Simulation summary

When LaAu2 (I41/amd) is calculated with r²SCAN, the CIE L* is 76, the color coordinate a* is -2, the CIELAB b* (+ yellow, − blue) is 6 and the CIE 1976 a,b chroma is 7.